Task: estimate the r2SCAN result for Rh2Pu in Fd-3m, #227.
Answer: magnetic moment 1.6 μB/atom

Task: estimate the HSE06 result for ZnLiCsS2 in I-4m2, #119.
Answer: formation energy -1.3 eV/atom

Q: What does r2SCAN give for ScGaIn4N6 in Pmm2, #25?
A: The electron effective mass is 0.14 m_e.

Task: estimate the vdW-DF-C09 result for FePd2Ni in P2/m (at 4 GPa).
Answer: volume 13 Å³/atom